DFT results

According to r2SCAN on r2SCAN+rVV10 geometries, a C atom (in C3H9Si; bonded to 3 H and Si; C-Si 1.85 Å; one of 2 alike) of reacted SiMe3Cl (split into C3H9Si (on O) and Cl (on Sn)) on clean rutile-SnO2(110) slab (adsorbate coverage of 0.78 per nm²) (remark: other products may be lower) has a ground-state Bader charge of C of -0.83 e, a net Bader charge of the core-ionized carbon atom, core-hole charge included of -1.45 e and a core-hole-induced increase in the adsorbate's Bader electron count (overestimates CT) of 0.13. At the r2SCAN on r2SCAN+rVV10 geometries level, a C atom (bonded to H, N and C, and to C of the surface) of intact adsorbed pyridine on clean diamond(100)-(2×1) surface with symmetric dimers (adsorbate coverage of 0.99 per nm²) shows a ground-state Bader charge of C of 0.37 e, a net Bader charge of the core-ionized carbon atom, core-hole charge included of -0.68 e and a core-hole-induced increase in the adsorbate's Bader electron count (overestimates CT) of 0.72. According to r2SCAN on r2SCAN+rVV10 geometries, a C atom (in C12H9Co2O6; bonded to O and Co, and to N of the surface; one of 2 alike) of reacted dicobalt hexacarbonyl tert-butylacetylene (split into C12H9Co2O6 (on N and Si) and H (on N)) on clean β-Si3N4(0001) slab (adsorbate coverage of 0.67 per nm²) (remark: the surface is metastable, as it has a lower form; other products may be lower; less sure, as electrons probably drifted into a level that the hole pulls down) has a net Bader charge of the core-ionized carbon atom, core-hole charge included of 0.15 e and a core-hole-induced increase in the adsorbate's Bader electron count (overestimates CT) of 0.80. At the r2SCAN on r2SCAN+rVV10 geometries level, a C atom (in C5H7CuO2; bonded to O and 2 C; one of 2 alike) of the adsorbed product of the step Cu(acac)2 → Cu(acac)* + acac* on pristine Ir(111) (adsorbate coverage of 0.98 per nm²) (remark: the product may have lower forms) shows a ground-state Bader charge of C of 0.70 e. At the r²SCAN level, a defect pair of boron incorporated on the silicon sublattice and beryllium incorporated on the silicon sublattice in 4H-CSi in P63mc, no. 186 (polytype 4H, defect charge -1, Si position with 4-fold C coordination at 1.89-1.90 Å) shows a Bader charge of one C atom 1.4 Å from the defect center of -1.96 e, a 2-atom average of the C net atomic charge (Bader) at 2.3 Å from the defect center of -2.75 e, a 2-atom average of the C net atomic charge (Bader) at 2.4 Å from the defect center of -2.58 e, a Bader charge of one Si atom 2.5 Å from the defect center of 2.71 e, a Bader charge of one Si atom 2.6 Å from the defect center of 2.72 e and a Bader charge of one C atom 3.2 Å from the defect center of -2.77 e. At the r2SCAN on r2SCAN+rVV10 geometries level, a C atom (in CO; bonded to O, and to Ti of the surface) of the adsorbed product of the step CCTBA → CO* + C11H10Co2O5* (CCTBA dissociates at its Co-C bond) on bare TiN (100) substrate (adsorbate coverage of 0.86 per nm²) (remark: the product may have lower forms) shows a ground-state Bader charge of C of 0.96 e, a net Bader charge of the core-ionized carbon atom, core-hole charge included of 0.27 e and a core-hole-induced increase in the adsorbate's Bader electron count (overestimates CT) of 1.13. According to r2SCAN on r2SCAN+rVV10 geometries, a C atom (bonded to H, 2 C and Zr; one of 5 alike) of intact adsorbed ZrCp(NMe2)3 on bare C54-TiSi2(001) (coverage 0.64 per nm²) (remark: the thin slab distorts; the surface is metastable, as it has a lower form; at best metastable, as a reacted form is lower) has a ground-state Bader charge of C of -0.09 e and a range of initial-state C 1s core-level shifts among like atoms (max − min) of 0.06 eV. According to r2SCAN on r2SCAN+rVV10 geometries, a C atom (in C6H18N3Sn; bonded to 3 H and N; one of 6 alike) of reacted Sn(NMe2)4 (split into C6H18N3Sn (on Cu) and C2H6N (on Cu)) on pristine Cu(111) (adsorbate coverage of 0.67 per nm²) (remark: other products may be lower) has a ground-state Bader charge of C of 0.37 e, a net Bader charge of the core-ionized carbon atom, core-hole charge included of -0.75 e, a core-hole-induced increase in the adsorbate's Bader electron count (overestimates CT) of 0.50 and a range of initial-state C 1s core-level shifts among like atoms (max − min) of 0.37 eV. According to r2SCAN on r2SCAN+rVV10 geometries, a C atom (bonded to 2 H, C and Al; one of 2 alike) of intact adsorbed AlEt3 on bare GaN (10-10) substrate (adsorbate coverage of 1.01 per nm²) (remark: at best metastable, as a reacted form is lower) has a ground-state Bader charge of C of -0.61 e, a net Bader charge of the core-ionized carbon atom, core-hole charge included of -1.30 e and a core-hole-induced increase in the adsorbate's Bader electron count (overestimates CT) of 0.16. At the r2SCAN on r2SCAN+rVV10 geometries level, a C atom (in C4H10AlO; bonded to 3 H and C; one of 2 alike) of the adsorbed product of the step O-H* + AlMe2(OiPr) → O-AlMe(OiPr)* + CH4 on amorphous Ta2O5 surface with OH at an areal density of 4.7 nm⁻² (adsorbate coverage of 0.79 per nm²) (remark: one small patch, and a learned potential made the glass; the surface is metastable, as it has a lower form; the product may have lower forms) shows a ground-state Bader charge of C of 0.04 e, a net Bader charge of the core-ionized carbon atom, core-hole charge included of -1.08 e and a core-hole-induced increase in the adsorbate's Bader electron count (overestimates CT) of 0.06. According to r2SCAN on r2SCAN+rVV10 geometries, a C atom (in C6H16NSi; bonded to H, N and 2 C; C-N 1.52 Å, C-C 1.53 Å) of reacted SiH3(NiPr2) (split into C6H16NSi (on Ga and O) and H (on Ga)) on clean β-Ga2O3(010) slab (adsorbate coverage of 0.73 per nm²) (remark: the surface is metastable, as it has a lower form; other products may be lower) has a ground-state Bader charge of C of 0.30 e, a net Bader charge of the core-ionized carbon atom, core-hole charge included of -0.76 e and a core-hole-induced increase in the adsorbate's Bader electron count (overestimates CT) of 0.18. According to r2SCAN on r2SCAN+rVV10 geometries, a surface C atom (bonded to 3 H, and to C of the adsorbate; 0.2 Å above the adsorbate-free surface's top heavy atom) beside reacted HCHO (turned into C2H5O (with CH3 from the slab, on Si)) on (101) face of alpha-cristobalite SiO2 with 2.4 O-bound trimethylsilyl groups and 2.4 OH groups per square nanometre (adsorbate coverage of 0.61 per nm²) (remark: one of several forms of this termination; other products may be lower) has a ground-state Bader charge of C of 0.05 e and a net Bader charge of the core-ionized carbon atom, core-hole charge included of -1.12 e. At the r2SCAN on r2SCAN+rVV10 geometries level, a C atom (in C11H19O2; bonded to 4 C; one of 2 alike) of reacted 2,2,6,6-tetramethyl-3,5-heptanedione (enol) (split into C11H19O2 (on Hf) and H (on O)) on hydroxylated (-111) face of monoclinic-phase HfO2 bearing 2.3 terminal and 2.3 bridging OH groups per square nanometer (adsorbate coverage of 0.57 per nm²) (remark: other products may be lower) shows a ground-state Bader charge of C of 0.07 e, a net Bader charge of the core-ionized carbon atom, core-hole charge included of -0.99 e, a core-hole-induced increase in the adsorbate's Bader electron count (overestimates CT) of 0.11 and a range of initial-state C 1s core-level shifts among like atoms (max − min) of 0.06 eV. At the r2SCAN on r2SCAN+rVV10 geometries level, a C atom (in C2H4; bonded to 2 H and C, and to Rh of the surface; one of 2 alike) of the adsorbed product of the step Et* → CH2=CH2* + H* (earlier: Et is adsorbed alone) on bare Rh(111) (coverage 1.01 per nm²) (remark: the product may have lower forms) shows a ground-state Bader charge of C of -0.16 e, a net Bader charge of the core-ionized carbon atom, core-hole charge included of -1.19 e, a core-hole-induced increase in the adsorbate's Bader electron count (overestimates CT) of 0.73 and a range of initial-state C 1s core-level shifts among like atoms (max − min) of 0.07 eV. According to r2SCAN on r2SCAN+rVV10 geometries, a C atom (bonded to 2 H, C and Al) of intact adsorbed AlEt3 on clean c-TaN(100) with a distorted structure (adsorbate coverage of 0.65 per nm²) (remark: the thin slab distorts; the surface is metastable, as it has a lower form) has a ground-state Bader charge of C of -0.61 e. At the r2SCAN on r2SCAN+rVV10 geometries level, a C atom (bonded to H and 2 C; one of 3 alike) of intact adsorbed pyridine on bare zinc-blende ZnS(110) (adsorbate coverage of 0.82 per nm²) (remark: less sure, as electrons probably drifted into a level that the hole pulls down) shows a net Bader charge of the core-ionized carbon atom, core-hole charge included of -1.24 e and a core-hole-induced increase in the adsorbate's Bader electron count (overestimates CT) of 0.21. According to r2SCAN on r2SCAN+rVV10 geometries, a C atom (bonded to H, N and C; one of 2 alike) of intact adsorbed pyridine on clean α-Al2O3(1-102) (adsorbate coverage of 0.82 per nm²) has a ground-state Bader charge of C of 0.44 e and a range of initial-state C 1s core-level shifts among like atoms (max − min) of 0.22 eV. At the r2SCAN on r2SCAN+rVV10 geometries level, a C atom (in C9H17N2Zr; bonded to 3 H and N; 0.9 Å above the adsorbate-free surface's top heavy atom) of the adsorbed product of the step O-H* + ZrCp(NMe2)3 → O-Zr(C5H5)(NMe2)2* + HNMe2 on hydroxylated cubic bixbyite In2O3(111) (3.4 bridging OH/nm²) (adsorbate coverage of 0.56 per nm²) (remark: the product may have lower forms) shows a ground-state Bader charge of C of 0.28 e, a net Bader charge of the core-ionized carbon atom, core-hole charge included of -0.81 e and a core-hole-induced increase in the adsorbate's Bader electron count (overestimates CT) of 0.18. According to r2SCAN on r2SCAN+rVV10 geometries, a C atom (in CH3AlCl; bonded to 3 H and Al) of reacted AlMe2Cl (split into CH3AlCl2 (with Cl from the slab, on Cl) and CH3 (on Si)) on Cl-terminated Si0.5Ge0.5(100)-(2×1) (one Cl per dimer atom) (adsorbate coverage of 0.82 per nm²) (remark: one random arrangement of the alloy; other products may be lower) has a ground-state Bader charge of C of -0.71 e, a net Bader charge of the core-ionized carbon atom, core-hole charge included of -1.37 e and a core-hole-induced increase in the adsorbate's Bader electron count (overestimates CT) of 0.13. According to r2SCAN on r2SCAN+rVV10 geometries, a C atom (bonded to H and 2 C, and to Ru of the surface; one of 3 alike) of intact adsorbed Pt(MeCp)Me3 on bare RuAl (110) substrate (adsorbate coverage of 1.00 per nm²) (remark: partly dissociated, with a bond stretched by over 18%; at best metastable, as a reacted form is lower) has a ground-state Bader charge of C of -0.22 e, a net Bader charge of the core-ionized carbon atom, core-hole charge included of -1.20 e, a core-hole-induced increase in the adsorbate's Bader electron count (overestimates CT) of 0.86 and a range of initial-state C 1s core-level shifts among like atoms (max − min) of 0.27 eV. According to r2SCAN on r2SCAN+rVV10 geometries, a C atom (in C4F4; bonded to F and 2 C; C-F 1.35 Å, C-C 1.35 to 1.45 Å) of reacted hexafluorobutadiene (split into 2 × F (on Al) and C4F4 (on Al)) on pristine Al(111) (adsorbate coverage of 0.91 per nm²) (remark: other products may be lower) has a ground-state Bader charge of C of 0.52 e, a net Bader charge of the core-ionized carbon atom, core-hole charge included of -0.54 e and a core-hole-induced increase in the adsorbate's Bader electron count (overestimates CT) of 0.64. At the r2SCAN on r2SCAN+rVV10 geometries level, a C atom (bonded to 2 C and 2 Co) of intact adsorbed dicobalt hexacarbonyl tert-butylacetylene on bare (010) surface of NiSi (space group Pnma, b < a and b < c) (adsorbate coverage of 0.44 per nm²) (remark: the thin slab distorts; the surface is metastable, as it has a lower form; partly dissociated, with a bond stretched by over 18%; a bond of the surface opens) shows a ground-state Bader charge of C of -0.21 e, a net Bader charge of the core-ionized carbon atom, core-hole charge included of -1.12 e and a core-hole-induced increase in the adsorbate's Bader electron count (overestimates CT) of 0.79. According to r2SCAN on r2SCAN+rVV10 geometries, a C atom (in C2H5; bonded to 2 H and C, and to Pd of the surface; one of 2 alike) of reacted GaEt3 (split into C2H5Ga (on Pd) and 2 × C2H5 (on Pd)) on pristine Pd(111) (adsorbate coverage of 0.95 per nm²) (remark: other products may be lower) has a ground-state Bader charge of C of -0.07 e, a net Bader charge of the core-ionized carbon atom, core-hole charge included of -1.05 e, a core-hole-induced increase in the adsorbate's Bader electron count (overestimates CT) of 0.85 and a range of initial-state C 1s core-level shifts among like atoms (max − min) of 0.06 eV. At the r2SCAN on r2SCAN+rVV10 geometries level, a C atom (bonded to 2 O and C) of intact adsorbed acetic acid on fluorinated anatase TiO2(101), with 5.2 terminal F and 5.2 bridging F per nm² (coverage 0.86 per nm²) (remark: less sure, as electrons probably drifted into a level that the hole pulls down) shows a net Bader charge of the core-ionized carbon atom, core-hole charge included of 0.47 e and a core-hole-induced increase in the adsorbate's Bader electron count (overestimates CT) of 0.22. According to r2SCAN on r2SCAN+rVV10 geometries, a C atom (bonded to 3 H and C; C-C 1.50 Å) of intact adsorbed acetylacetone (enol) on hydroxylated wurtzite ZnO(0001) (5.6 bridging OH/nm²) (adsorbate coverage of 0.92 per nm²) (remark: the slab has an unscreened polarization field; at best metastable, as a reacted form is lower; a bond of the surface opens) has a ground-state Bader charge of C of -0.03 e, a net Bader charge of the core-ionized carbon atom, core-hole charge included of -1.15 e and a core-hole-induced increase in the adsorbate's Bader electron count (overestimates CT) of 0.19. At the r2SCAN on r2SCAN+rVV10 geometries level, a C atom (in a molecule with no bond to the surface; bonded to 3 H and Si; one of 3 alike) of intact adsorbed SiMe3(NEt2) on Ru(0001), with a full layer of H in fcc hollows (coverage 0.99 per nm²) (remark: at best metastable, as a reacted form is lower; the hole is probably overscreened in this small cell; a charge-transfer final state, so the main line may lie higher) shows a net Bader charge of the core-ionized carbon atom, core-hole charge included of -1.42 e and a core-hole-induced increase in the adsorbate's Bader electron count (overestimates CT) of 0.47. At the r2SCAN on r2SCAN+rVV10 geometries level, a C atom (in C6H17HfN2O; bonded to 3 H and C; one of 2 alike) of the adsorbed product of the step O-Hf(NEtMe)3* + H2O → O-Hf(NEtMe)2(OH)* + HNEtMe (earlier: Hf(NEtMe)4 binds at O-H and loses NEtMe as HNEtMe) on amorphous InGaZnO4 surface with OH at an areal density of 6.9 nm⁻² (adsorbate coverage of 0.86 per nm²) (remark: one small patch, and a learned potential made the glass; the surface is metastable, as it has a lower form; the product may have lower forms) shows a ground-state Bader charge of C of 0.01 e, a net Bader charge of the core-ionized carbon atom, core-hole charge included of -1.07 e, a core-hole-induced increase in the adsorbate's Bader electron count (overestimates CT) of 0.10 and a range of initial-state C 1s core-level shifts among like atoms (max − min) of 0.20 eV. According to r2SCAN on r2SCAN+rVV10 geometries, a C atom (in C6H18N3Ti; bonded to 3 H and N; one of 6 alike) of the adsorbed product of the step Ti(NMe2)4 → Ti(NMe2)3* + NMe2* on pristine Co(0001) (adsorbate coverage of 1.19 per nm²) (remark: the product may have lower forms; the hole is probably overscreened in this small cell; a charge-transfer final state, so the main line may lie higher) has a net Bader charge of the core-ionized carbon atom, core-hole charge included of -0.76 e and a core-hole-induced increase in the adsorbate's Bader electron count (overestimates CT) of 0.72. At the r2SCAN on r2SCAN+rVV10 geometries level, a C atom (bonded to 2 H and 2 C) of intact adsorbed Si(nPr)(OMe)3 on pristine Mo(110) (adsorbate coverage of 0.65 per nm²) (remark: at best metastable, as a reacted form is lower; the hole is probably overscreened in this small cell; a charge-transfer final state, so the main line may lie higher) shows a net Bader charge of the core-ionized carbon atom, core-hole charge included of -1.07 e and a core-hole-induced increase in the adsorbate's Bader electron count (overestimates CT) of 0.52. According to r2SCAN on r2SCAN+rVV10 geometries, a C atom (bonded to 3 H and N; one of 10 alike) of intact adsorbed Ta(NMe2)5 on F/Si(100)-(2×1) (1 ML, one F per dimer atom) (adsorbate coverage of 0.85 per nm²) (remark: at best metastable, as a reacted form is lower) has a ground-state Bader charge of C of 0.42 e, a net Bader charge of the core-ionized carbon atom, core-hole charge included of -0.76 e, a core-hole-induced increase in the adsorbate's Bader electron count (overestimates CT) of 0.12 and a range of initial-state C 1s core-level shifts among like atoms (max − min) of 0.79 eV. According to r2SCAN on r2SCAN+rVV10 geometries, a C atom (bonded to 3 H and In; 3.5 Å above the adsorbate-free surface's top heavy atom) of intact adsorbed InMe3 on hydroxylated monoclinic ZrO2(-111), with 4.5 bridging OH per nm² (coverage 0.75 per nm²) (remark: a bond of the surface opens) has a ground-state Bader charge of C of -0.39 e, a net Bader charge of the core-ionized carbon atom, core-hole charge included of -1.20 e and a core-hole-induced increase in the adsorbate's Bader electron count (overestimates CT) of 0.13. At the r2SCAN on r2SCAN+rVV10 geometries level, a C atom (in C5H16NSi, which has no bond to the surface; bonded to 3 H and Si; C-Si 1.86 Å) of reacted SiMe3(NMe2) (turned into C5H16NSi (with H from the slab, with no bond to the surface)) on GaAs(100)-(2×2), ending in As dimers with one H each (adsorbate coverage of 0.78 per nm²) (remark: other products may be lower) shows a ground-state Bader charge of C of -0.69 e, a net Bader charge of the core-ionized carbon atom, core-hole charge included of -1.40 e and a core-hole-induced increase in the adsorbate's Bader electron count (overestimates CT) of 0.13.